Computed values

| compound | space group | functional | remark | ΔH_mix relative to Ca₂OS (Pmmn) and Cd₂OS (Pmmn) [meV per atom] |
|---|---|---|---|---|
| CaCdOS | Pmm2 | MACE-MPA-0 (machine-learned potential) | doubtful: the cell and its end members may not have kept one structure | -22.52 |